Simulation summary

Calculations on Te(P) in skutterudite cobalt triphosphide (8.33% Te) with SCAN (remark: doubtful) yield a DOS within ~0.4 eV of EF of 0.260 states/eV per atom.